{"compound": "amorphous In-Ga mixed oxide with a molar In-to-Ga ratio of 3:1", "system": "metal with a share of the trapped electrons at an O vacancy holding one H (charge -1; with two electrons trapped on metals)", "method": "HSE06 on r2SCAN geometries", "remark": "such values missed their lab check; a learned potential made the glass; most sites may ionize in a larger cell; some sites aren't minima in HSE06; some sites include a lasting rearrangement of the glass; most sites are probably less stable than at charge +1", "⁷¹Ga nuclear quadrupole coupling constant C_Q (mean absolute value, 8 sites with Ga in that position) [MHz]": 24.6, "min abs(C_Q) of ⁷¹Ga for 8 sites with Ga as that atom [MHz]": 15.8, "maximum magnitude of C_Q(⁷¹Ga) over 8 such Ga sites [MHz]": 36.4, "std. dev. (1σ) of abs(C_Q) for ⁷¹Ga over 8 sites where the atom is Ga [MHz]": 7.2}
{"compound": "amorphous Ga2O3", "system": "nearest metal to an H on metal at an O vacancy holding one H (charge +1)", "method": "HSE06 on r2SCAN geometries", "remark": "such values missed their lab check; a learned potential made the glass; some sites include a lasting rearrangement of the glass", "⁷¹Ga nuclear quadrupole coupling constant C_Q (mean absolute value, 24 sites with Ga in that position) [MHz]": 20.9, "min abs(C_Q) of ⁷¹Ga for 24 sites with Ga as that atom [MHz]": 7.1, "maximum magnitude of C_Q(⁷¹Ga) over 24 such Ga sites [MHz]": 41.9, "std. dev. (1σ) of abs(C_Q) for ⁷¹Ga over 24 sites where the atom is Ga [MHz]": 8.1, "mean absolute ⁷¹Ga quadrupolar coupling constant C_Q for the 14 GaO_3H_1 sites [MHz]": 22.4, "mean absolute ⁷¹Ga quadrupolar coupling constant C_Q for the 10 GaO_4H_1 sites [MHz]": 18.8}
{"compound": "amorphous In-Ga mixed oxide with a molar In-to-Ga ratio of 1:5", "system": "metal with a share of the trapped electrons at interstitial H (charge -1; with two electrons trapped on metals)", "method": "HSE06 on r2SCAN geometries", "remark": "such values missed their lab check; a learned potential made the glass; some sites may ionize in a larger cell; some sites aren't minima in HSE06; most sites include a lasting rearrangement of the glass; most sites are probably less stable than at charge +1", "⁷¹Ga nuclear quadrupole coupling constant C_Q (mean absolute value, 35 sites with Ga in that position) [MHz]": 24.9, "min abs(C_Q) of ⁷¹Ga for 35 sites with Ga as that atom [MHz]": 13.1, "maximum magnitude of C_Q(⁷¹Ga) over 35 such Ga sites [MHz]": 40.3, "std. dev. (1σ) of abs(C_Q) for ⁷¹Ga over 35 sites where the atom is Ga [MHz]": 6.5, "average absolute C_Q of ⁷¹Ga, 32 sites with 3 O neighbours [MHz]": 25.0, "average absolute C_Q of ⁷¹Ga, 3 sites with 4 O neighbours [MHz]": 23.7}
{"compound": "amorphous InGaZnO4 generated with a cooling rate of 3 K/ps", "system": "nearest metal to an H on metal at interstitial H (charge -1)", "method": "LAK on r2SCAN geometries", "remark": "such values missed their lab check; a learned potential made the glass; some sites include a lasting rearrangement of the glass; most sites probably have a lower form", "⁷¹Ga nuclear quadrupole coupling constant C_Q (mean absolute value, 7 sites with Ga in that position) [MHz]": 14.1, "min abs(C_Q) of ⁷¹Ga for 7 sites with Ga as that atom [MHz]": 7.0, "maximum magnitude of C_Q(⁷¹Ga) over 7 such Ga sites [MHz]": 27.2, "std. dev. (1σ) of abs(C_Q) for ⁷¹Ga over 7 sites where the atom is Ga [MHz]": 7.2}
{"compound": "amorphous Ga-Zn oxide (Ga:Zn = 1:1)", "system": "nearest metal to an H on metal at an O vacancy holding one H (charge -1; with two electrons trapped on metals)", "method": "HSE06 on r2SCAN geometries", "remark": "such values missed their lab check; a learned potential made the glass; some sites may ionize in a larger cell; some sites include a lasting rearrangement of the glass", "⁷¹Ga nuclear quadrupole coupling constant C_Q (mean absolute value, 11 sites with Ga in that position) [MHz]": 18.5, "min abs(C_Q) of ⁷¹Ga for 11 sites with Ga as that atom [MHz]": 9.2, "maximum magnitude of C_Q(⁷¹Ga) over 11 such Ga sites [MHz]": 31.1, "std. dev. (1σ) of abs(C_Q) for ⁷¹Ga over 11 sites where the atom is Ga [MHz]": 5.8}
{"compound": "amorphous multicomponent oxide with In, Ga and Zn cations in a mole ratio of 2:1:2", "system": "metal with a share of the trapped electrons at interstitial H (charge -1; with two electrons trapped on metals)", "method": "LAK on r2SCAN geometries", "remark": "such values missed their lab check; a learned potential made the glass; some sites may ionize in a larger cell; most sites include a lasting rearrangement of the glass; most sites are probably less stable than at charge +1", "⁷¹Ga nuclear quadrupole coupling constant C_Q (mean absolute value, 4 sites with Ga in that position) [MHz]": 16.0, "min abs(C_Q) of ⁷¹Ga for 4 sites with Ga as that atom [MHz]": 8.6, "maximum magnitude of C_Q(⁷¹Ga) over 4 such Ga sites [MHz]": 22.1, "std. dev. (1σ) of abs(C_Q) for ⁷¹Ga over 4 sites where the atom is Ga [MHz]": 6.6}